Formula  Space group  Case  Functional  Near-Fermi-level density of states (DOS, window half-width ≈ 0.2 eV) [states/eV per atom]
Ir2PbB2  I4/mmm  on the lattice of Ir2GaB2  OFR2  0.364
Ca3TaO6  C2/m, no. 12  -  rSCAN  0.976